First-principles data

| compound | symmetry | functional | result |
|---|---|---|---|
| PaAgRbSe₃ | Cmcm, No. 63 | r²SCAN+rVV10 | shortest Ag–Se bond length 2.60 angstrom; shortest Pa–Se bond length 2.90 angstrom; shortest Rb–Se bond length 3.42 angstrom |
| PbAgNa₂Cl₆ | R3, No. 146 | r²SCAN+rVV10 | shortest Ag–Cl bond length 2.62 angstrom; shortest Pb–Cl bond length 2.74 angstrom; shortest Na–Cl bond length 2.75 angstrom |
| Na2Tl3Br5 | C2/m | r²SCAN+rVV10 | shortest Na–Br bond length 2.94 angstrom; shortest Tl–Br bond length 3.22 angstrom |
| ordered BaIn₂Sn₁.₅Ge₀.₅ | P4̄m2, No. 115 | r²SCAN | shortest In–Sn bond length 2.86 angstrom; shortest In–Ge bond length 2.91 angstrom; shortest Ba–Sn bond length 3.71 angstrom |
| In₆Ni₃Pr | Pmmn, No. 59 | r²SCAN | shortest Ni–In bond length 2.55 angstrom; shortest Pr–In bond length 3.31 angstrom |
| AuIr₂Mg₂Sc₅ | P4/mbm, No. 127 | r²SCAN | shortest Sc–Ir bond length 2.61 angstrom; shortest Sc–Au bond length 2.93 angstrom; shortest Mg–Ir bond length 3.02 angstrom |
| Al₆PtNi₅ | Cmmm, No. 65 | r²SCAN | shortest Ni–Al bond length 2.45 angstrom; shortest Pt–Al bond length 2.55 angstrom |
| Pu₂CdO₈ | C2/m, No. 12 | r²SCAN | shortest Pu–O bond length 1.76 angstrom; shortest Cd–O bond length 2.27 angstrom |
| AmTh₂As₃ | Immm, No. 71 | r²SCAN+rVV10 | shortest Th–As bond length 2.99 angstrom; shortest Am–As bond length 3.00 angstrom |
| Sc₃SbO₇ | Cmcm, No. 63 | r²SCAN | shortest Sb–O bond length 1.95 angstrom; shortest Sc–O bond length 2.05 angstrom |
| InZn₂Sc₈ | C2/m, No. 12 | r²SCAN | shortest Sc–Zn bond length 2.76 angstrom; shortest Sc–In bond length 2.99 angstrom |
| Cu₂Br₃F | C2/m, No. 12 | r²SCAN+rVV10 | shortest Cu–F bond length 2.04 angstrom; shortest Cu–Br bond length 2.38 angstrom |
| Pt₇Ni₅ | Pm, No. 6 | r²SCAN | shortest Ni–Pt bond length 2.52 angstrom; shortest Ni–Ni distance 2.55 angstrom; shortest Pt–Pt distance 2.67 angstrom |
| Ba₂BSe₄ | P2₁/m, No. 11 | r²SCAN+rVV10 | shortest B–Se bond length 2.05 angstrom; shortest Ba–Se bond length 3.19 angstrom |
| Al₅CuRhLa | Imm2, No. 44 | r²SCAN | shortest Cu–Al bond length 2.35 angstrom; shortest Rh–Al bond length 2.36 angstrom; shortest La–Cu bond length 3.19 angstrom |
| Re₂CdBa₃O₉ | P3̄m1, No. 164 | r²SCAN | shortest Re–O bond length 1.92 angstrom; shortest Cd–O bond length 2.24 angstrom; shortest Ba–O bond length 2.87 angstrom |
| Zr3Ru2 | P4/mmm | r²SCAN | shortest Zr–Ru bond length 2.82 angstrom; shortest Zr–Zr distance 3.14 angstrom |
| C₈H₁₂N₆O₃ | P1̄, No. 2 | r²SCAN+rVV10 | shortest H–O bond length 0.98 angstrom; shortest H–N bond length 1.01 angstrom; shortest C–H bond length 1.08 angstrom; shortest C–O bond length 1.27 angstrom; shortest C–N bond length 1.30 angstrom |
| Y5C2I9 | P21/c | r²SCAN+rVV10 | shortest C–C distance 1.42 angstrom; shortest Y–C bond length 2.22 angstrom; shortest Y–I bond length 2.92 angstrom |
| TlNiUTe3 | Cmcm | r²SCAN+rVV10 | shortest Ni–Te bond length 2.58 angstrom; shortest U–Te bond length 3.00 angstrom; shortest Tl–Te bond length 3.40 angstrom |
| C12H10O4PbS2 | C2/c | r²SCAN+rVV10 | shortest H–C bond length 1.08 angstrom; shortest C–O bond length 1.29 angstrom; shortest C–C distance 1.35 angstrom; shortest C–S bond length 1.70 angstrom; shortest Pb–O bond length 2.39 angstrom |
| Pt₃ScLa₂Si₄ | P4̄m2, No. 115 | r²SCAN | shortest Pt–Si bond length 2.44 angstrom; shortest Sc–Si bond length 2.67 angstrom; shortest La–Si bond length 3.24 angstrom |
| CrMnN₂ | P6₃/mmc, No. 194 | r²SCAN | shortest Cr–N bond length 2.04 angstrom; shortest Mn–N bond length 2.12 angstrom |
| BiAl₅Sr₅ | P6̄m2, No. 187 | r²SCAN | shortest Al–Al distance 2.72 angstrom; shortest Sr–Al bond length 3.35 angstrom; shortest Sr–Bi bond length 3.38 angstrom |
| La2RhCu2 | C2/m | r²SCAN | shortest Cu–Cu distance 2.42 angstrom; shortest Rh–Cu bond length 2.57 angstrom; shortest La–Rh bond length 2.91 angstrom |
| Ca3NiZn | C2/m | r²SCAN | shortest Ni–Ni distance 2.28 angstrom; shortest Zn–Zn distance 2.48 angstrom; shortest Ca–Ni bond length 2.87 angstrom |
| SnPdRhLaSb | P4/nmm, No. 129 | r²SCAN | shortest Pd–Sb bond length 2.61 angstrom; shortest Rh–Sb bond length 2.64 angstrom; shortest Pd–Sn bond length 2.70 angstrom; shortest La–Sb bond length 3.40 angstrom |
| Mg3(AsO4)2 | P21/c | r²SCAN | shortest As–O bond length 1.67 angstrom; shortest Mg–O bond length 1.97 angstrom |
| Zn₂ScSi₂ | C2/m, No. 12 | r²SCAN | shortest Si–Si distance 2.42 angstrom; shortest Zn–Si bond length 2.45 angstrom; shortest Sc–Si bond length 2.81 angstrom |
| TeAt₂ | P1, No. 1 | r²SCAN+rVV10 | shortest Te–Te distance 2.81 angstrom; shortest Te–At bond length 2.88 angstrom; shortest At–At distance 3.30 angstrom |
| C₁₄H₁₆N₄O₃ | P1̄, No. 2 | r²SCAN+rVV10 | shortest H–O bond length 1.02 angstrom; shortest C–H bond length 1.08 angstrom; shortest C–O bond length 1.22 angstrom; shortest C–N bond length 1.31 angstrom; shortest C–C distance 1.37 angstrom |
| InZr₃N | P4/mbm, No. 127 | r²SCAN | shortest Zr–N bond length 2.22 angstrom; shortest Zr–In bond length 3.00 angstrom |